Computed values

tetragonal molybdenum aluminum boride Mo2AlB2 [P4/mbm] was studied in r²SCAN, where its formation energy equals -0.51 eV/atom.

Within r²SCAN, cubic Zn2Sb2O7 [Fd-3m] is found to have a formation energy of -1.47 eV/atom.

tetragonal ZrPt5Ga2 intermetallic [I4/mmm] was studied in r²SCAN, where its formation energy equals -0.85 eV/atom.

hexagonal lanthanum palladium arsenide LaPdAs [P63/mmc] was studied in r²SCAN, where its formation energy equals -1.40 eV/atom.